Simulation summary

1. Cu2O(100) with 5.6 bridging OH per nm² (a model of copper's native oxide), full inhibitor layer of 3-hexyne (bound by hexyne + H* → C6H11*), 1.43 nm² cell, 2.8 molecules per nm²: r2SCAN+rVV10 (remark: this layer may not form) highest occupied level of the slab relative to vacuum -3.78 eV, E_CBM − E_vac of the slab -2.66 eV